Simulation summary

Crystal; Functional; Remark; Formation energy [eV atom⁻¹]
a-Te₀.₇₉Ge₀.₁₁Si₀.₁; r2SCAN+D3; a learned potential made the glass; 0.061
a-Si₀.₃₆Al₀.₂₇La₀.₂Y₀.₁₇O₁.₆₈; r2SCAN; a learned potential made the glass; -3.303
amorphous silicon yttrium oxynitride (Y/(Si+Y) = 0.06, N/(N+O) = 0.37); r2SCAN; a learned potential made the glass; -2.163
a-Al₀.₄₅Si₀.₃₆La₀.₁₉O₁.₆₈; r2SCAN; a learned potential made the glass; -3.180
a-Se₀.₅₂As₀.₃₂Sb₀.₁₆; r2SCAN+D3; a learned potential made the glass; -0.062
amorphous silicon lanthanum titanium oxynitride (La/(Si+La+Ti) = 0.26, Ti/(Si+La+Ti) = 0.06, N/(N+O) = 0.33); r2SCAN; a learned potential made the glass; -2.483
amorphous silicon aluminum titanium oxynitride (Al/(Si+Al+Ti) = 0.08, Ti/(Si+Al+Ti) = 0.06, N/(N+O) = 0.29); r2SCAN; a learned potential made the glass; -2.316
amorphous Mg54Si46 oxynitride with 39% N; r2SCAN; a learned potential made the glass; -2.159
amorphous Si58Ta28Al14 oxynitride with 22% N; r2SCAN; a learned potential made the glass; -2.446
a-Se₀.₅₆Ge₀.₃₆Si₀.₀₈; r2SCAN+D3; a learned potential made the glass; -0.200
a-S₀.₅₃As₀.₂₉Si₀.₁₃Ge₀.₀₅; r2SCAN+D3; a learned potential made the glass; -0.287
amorphous silicon aluminum oxynitride (Al/(Si+Al) = 0.23, N/(N+O) = 0.13); r2SCAN; a learned potential made the glass; -2.646
a-S₀.₅₃₆Se₀.₂₆₄Ge₀.₂; r2SCAN+D3; a learned potential made the glass; -0.125
amorphous aluminum silicon oxynitride (Si/(Al+Si) = 0.37, N/(N+O) = 0.37); r2SCAN; a learned potential made the glass; -2.289
a-Te₀.₆₉₇Se₀.₁₁₃Sb₀.₁₁Ge₀.₀₈; r2SCAN+D3; a learned potential made the glass; 0.029
a-Te₀.₇₄Ge₀.₁₆Ga₀.₁; r2SCAN+D3; a learned potential made the glass; -0.015